With r2SCAN, we obtain for K$_2$AgAuTe$_2$ (C2/m) an E$_f$ of -0.72 eV/atom.
With GLLB-SC, we obtain for HfSn$_5$N$_8$ (R$\bar{3}$m) an electron band mass of 0.15 m0.
With r2SCAN, we obtain for SrPb$_2$SnTe$_3$S (Pm) (lattice fixed to that of CaPb$_2$SnTe$_3$S) an average nearest-neighbor distance of 3.020 Å and an average distance from the Sr site to its 6 nearest neighbors of 3.204 Å.
With HSE06, we obtain for TiMoCo$_4$Ag$_2$ (P$\bar{4}$m2) a density of electronic states g(E) within roughly 0.2 eV on either side of the Fermi level of 0.323 states/eV per atom.